Computed values

dissociation SiHCl3* → SiHCl2* + Cl* on the mixed Ni/Si-terminated NiSi(111) surface precovered with 1.9 dmap per nm², 1.54 nm² cell, dmap: 1-dimethylamino-2-propoxide by harmonic transition-state theory on r²SCAN+rVV10//rev-vdW-DF2 (remark: the same calculation in rev-vdW-DF2 missed its lab check on clean surfaces' barriers; the layer has a lower arrangement that the search missed; any barrier to entering the layer is left out; the saddle is mainly another motion than the bond's breaking) => log10 of the reaction probability per collision from the gas (300 °C, if the layer doesn't block it) -5.1
the reaction CH3C(C)(CH3)NH2* → CH3C(C)CH3* + NH2* on W(110) by optB88-vdW//rev-vdW-DF2 (remark: not checked against measurements) => reaction energy (each species adsorbed separately) -0.59 eV
Hf0.5Zr0.5O2 with the monoclinic P21/c structure and dual cation substitution by Sc (9.38%) and V (9.38%), stress-free, one quasi-random Hf13Zr13Sc3V3O64 cell by r²SCAN+rVV10 (remark: not checked against measurements) => shortest edge of the pseudocubic cell 5.086 Å, middle edge of the pseudocubic cell 5.130 Å, longest edge of the pseudocubic cell 5.321 Å
rearranged form of bare β-Si3N4(0001), one impact of a neutral 25 eV Ar atom, incident along the normal, aimed at a point 0.1 Å from the highest Si atom, on a line that passes 0.10 Å from Si 0.6 Å below the top and 1.66 Å from N at the top, slab at 0 K, depths below the host's highest atom, negative above it by r²SCAN molecular dynamics (remark: one trajectory, not a mean) => kinetic energy of the slab (at 1.2 fs) 0.00 eV, kinetic energy of the slab (at 7.1 fs) 0.00 eV, kinetic energy of the slab (at 13 fs) 0.01 eV, kinetic energy of the slab (at 19.2 fs) 0.22 eV, kinetic energy of the slab (at 25.2 fs) 4.22 eV, kinetic energy of the slab (at 31.8 fs) 12.33 eV
clean Pt(111) surface, O atom (in C5O5W; bonded to C; O-C 1.13 Å) of the adsorbed product of the step W(CO)6 → W(CO)5* + CO*, coverage 0.94 per nm² by r²SCAN+rVV10 (remark: the program warned about the relaxation's electronic state; the product may have lower forms) => height above the adsorbate-free surface's top heavy atom 5.2 Å
m-ZrO2, Y-Ge pair (Y_Zr–Ge_Zr), charge 0, spin 1/2, about C1 symmetry, nucleus: Zr with 7 O at 2.02 to 2.36 Å, 2.12 Å from the atom with the most spin by PBEsol on HSE06 geometries (remark: a lower, rearranged state exists) => quadrupole coupling eQVzz/h of ⁹¹Zr -40.6 MHz, net spin on the atom (in its Voronoi cell) -0.012 electrons
bare (101) surface of anatase TiO2, Si atom (bonded to 2 H and 2 I) of intact adsorbed SiH2I2, coverage 0.86 per nm² by PBEsol ΔSCF on r²SCAN+rVV10 geometries (remark: not checked against measurements; at best metastable, as a reacted form is lower) => core-level Si 2p3/2 binding-energy shift (relative to Si bonded to 2 H and 2 I in gaseous SiH2I2) -0.56 eV
free-standing WSi2N4 monolayer with an Si adatom by hybrid DFT (HSE06) => most stable charge with Fermi level in mid gap 0.00 e, highest stable charge 1 e, lowest stable charge -1 e
tetragonal HfO2 (P42/nmc) whose cation sites are 12.5% La and 6.25% Si and whose O sites are 3.12% vacant for charge compensation, stress-free, one quasi-random Hf26La4Si2O62 cell by DFT-LDA (remark: the same calculation in r2SCAN+rVV10 missed its lab check; the tetragonal cell is distorted, and is tetragonal only on average) => mean static permittivity (at fixed strain) 24.5, lowest principal static permittivity (at fixed strain) 22.5, middle principal static permittivity (at fixed strain) 24.2, highest principal static permittivity (at fixed strain) 26.8
chlorinated α-Al2O3(0001), with 5.1 terminal Cl and 5.1 bridging OH per nm², recoil ejection of OH from the surface, kick along the outward normal to the group OH as a whole, which has 3 O-Al bonds to the surface and whose O lies 2.63 Å below the highest atom, 1.37 nm² cell at 0 K, one trajectory after a recoil of 10.66 eV by r²SCAN molecular dynamics => magnetic moment within the OH's atomic spheres (at 63.67 fs) 0.77 μB, magnetic moment within the OH's atomic spheres (at 78.91 fs) 0.77 μB, magnetic moment within the OH's atomic spheres (at 94.5 fs) 0.73 μB
gaseous SnH3(SH), name: trihydrido(sulfanyl)tin by G0W0@ωB97X-D3(BJ)//ωB97X-D3(BJ) => binding energy of occupied level 1 (counted from the highest, with levels of like energy grouped) 9.8 eV
amorphous In-Ga-Zn-O (In:Ga:Zn = 4:1:1), In atom (bonded to 6 O at 2.10 to 2.48 Å), defect-free, quenched sample 5 by HSE06 on r²SCAN geometries (remark: such values missed their lab check, which had only other elements; a learned potential made the glass; the sign means little, as η is near 1) => quadrupole coupling C_Q of ¹¹⁵In 187 MHz
OH-terminated α-cristobalite SiO2(101) with 4.9 single Si-OH groups per nm², band of the O-H stretch of weakly hydrogen-bonded OH bonded to Si (the lower in wavenumber of 2 such; 2 modes per cell) at the reacting site after the step O-SiMe3* + AlCl3 → O-AlCl2* + SiMe3Cl (earlier: SiMe3(NMe2) binds at O-H and loses NMe2 as HNMe2), 1.6 nm² cell by DFT (PBEsol) (remark: not checked against measurements; the product may have lower forms; rough, from few k-points) => infrared intensity (per cell, summed over both in-plane directions) 1300 km/mol
zinc-blende SiGe in F-43m, vacancy of Si next to interstitial O, an ordered alloy, net spin 1 μB at charge -1 and 0 μB at charge -2 by DD-r²SCAN (remark: the same atoms are lower as another defect; such values missed their lab check) => relaxation energy (charge -1, from the geometry of charge -2) 0.14 eV, Huang Rhys factor (charge -1, from the geometry of charge -2) 9.5, effective phonon energy (charge -1, along the -1/-2 configuration coordinate) 15 meV, relaxation energy (charge -2, from the geometry of charge -1) 0.14 eV, Huang Rhys factor (charge -2, from the geometry of charge -1) 9.5, effective phonon energy (charge -2, along the -1/-2 configuration coordinate) 15 meV
β-Ga2O3 in C2/m, Fe on Ga's site next to Zn on Ga's site, charge -1, spin 5/2, on the Ga site with 4 O at a mean 1.84 Å and the Ga site with 6 O at a mean 2.00 Å, about C1 symmetry, nucleus: Fe with 6 O at 1.88 to 2.17 Å, part of the defect and with the most spin by PBEsol on HSE06 geometries (remark: transition-metal guests' couplings missed their lab check; the orbital term is left out, and may be large) => isotropic ⁵⁷Fe hyperfine coupling a -15.5 MHz, axial ⁵⁷Fe hyperfine coupling b (A∥ = a + 2b) 0.15 MHz
SiHCl3(a) → SiCl3(a) + H(a) on Si-terminated NbSi2(10-12) predosed to a coverage of 6.5 Br atoms/nm², 1.53 nm² cell by rev-vdW-DF2 (remark: this method missed its lab check on clean surfaces' barriers; the surface itself rearranges; the barrier may be too high, as the path starts above the reactants' lowest state; the layer rearranges into a higher form than its reference, and a lower one may exist) => activation barrier from the adsorbed reactant 1.31 eV
metal-ferroelectric-metal stack of (001)-oriented P4mm PbTiO3 and Au(001) electrodes at zero bias, 16 cation planes thick, ending in TiO2 below and PbO above, fcc Au strained to fit the film, abrupt single-domain model, polarized toward the top interface, reached by spontaneous reversal from the opposite polarity, planes counted from the interface that the polarization points away from by r²SCAN+rVV10 (remark: not checked against measurements; the electrode is strained by up to 5.7%) => out-of-plane polar cation-anion offset in cation plane 1 0.29 Å, out-of-plane polar cation-anion offset in cation plane 2 0.31 Å, out-of-plane polar cation-anion offset in cation plane 3 0.29 Å, out-of-plane polar cation-anion offset in cation plane 4 0.35 Å, out-of-plane polar cation-anion offset in cation plane 5 0.28 Å, out-of-plane polar cation-anion offset in cation plane 6 0.36 Å
hydroxyl-covered monoclinic HfO2(-111) with OH densities of 2.3 nm⁻² (terminal) and 2.3 nm⁻² (bridging), O atom (in GaHO; bonded to H and Ga, and to Hf of the surface) of the adsorbed product of the step O-H* + O-Ga(OH)2* → (O)2Ga(OH)* + H2O (earlier: GaMe3 binds at O-H and loses Me as CH4, then H2O replaces the grafted group's Me with OH, releasing CH4 (twice)), coverage 0.76 per nm² by PBEsol ΔSCF on r²SCAN+rVV10 geometries (remark: not checked against measurements; the product may have lower forms) => core-level O 1s binding-energy shift (relative to O bonded to 2 H in gaseous H2O) -2.55 eV
wurtzite ZnO in P63mc, vanadium (V, which isn't a vacancy) on Zn's site, charge +1, spin 1, about C3v symmetry, nucleus: Zn with 4 O at 1.95 to 2.02 Å, 3.27 Å from the atom with the most spin, mean of 6 alike by PBEsol on HSE06 geometries => quadrupole coupling eQVzz/h of ⁶⁷Zn 11.2 MHz, net spin on the atom (in its Voronoi cell) 0.005 electrons
amorphous In-Ga-Zn-O (In:Ga:Zn = 5:1:6), nearest metal to an H on metal at an O vacancy holding one H (charge +1) by LAK on r²SCAN geometries (remark: such values missed their lab check; a learned potential made the glass; some sites include a lasting rearrangement of the glass) => size of the quadrupole coupling C_Q of ⁶⁷Zn (mean over 8 sites where that is Zn) 17.0 MHz, size of the quadrupole coupling C_Q of ⁶⁷Zn (lowest of 8 sites where that is Zn) 10.4 MHz, size of the quadrupole coupling C_Q of ⁶⁷Zn (highest of 8 sites where that is Zn) 25.8 MHz, scatter (1σ) of the size of the quadrupole coupling C_Q of ⁶⁷Zn (over 8 sites where that is Zn) 4.9 MHz
amorphous gallium zinc oxide with an atomic Ga:Zn ratio of 1:2, O atom (bonded to 4 Zn at 1.90 to 2.04 Å), defect-free, quenched sample 4 by HSE06 on r²SCAN geometries (remark: such values missed their lab check; a learned potential made the glass) => quadrupole coupling C_Q of ¹⁷O 1.99 MHz
reaction Ru(dmpd)2* + O* → Ru(CH3C(CH)CHC(CH2)CH3)(dmpd)* + OH* on Ru(0001) precovered with 7.5 O per nm², 1.59 nm² cell, dmpd: 2,4-dimethylpentadienyl by r²SCAN+rVV10//rev-vdW-DF2 (remark: the same calculation in rev-vdW-DF2 missed its lab check on clean surfaces' barriers) => activation barrier from the separately adsorbed reactants 0.91 eV
C substituting for O near the a-HfO2/a-In3GaZn2O8 interface, 2.5 Å into the amorphous In3GaZn2O8 from interface 1 by DFT (r2SCAN) (remark: one site in one model; a metastable level in HSE06; the glass itself may hold the carrier; includes a wider rearrangement of the stack; its depth differs with its charge; the same calculation in HSE06 missed its lab check) => transition level above valence band of amorphous In3GaZn2O8 (+3/+2) 1.12 eV
(100) facet of HfF4, reaction Hf(CH3COO)4* → Hf vacancy + Hf(CH3COO)4(g) at a top Hf atom (originally bonded to 6 F), 1.52 nm² cell by ωB97M-V//r²SCAN+rVV10 (remark: not checked against measurements; a state may be metastable) => desorption energy of the etch product 4.93 eV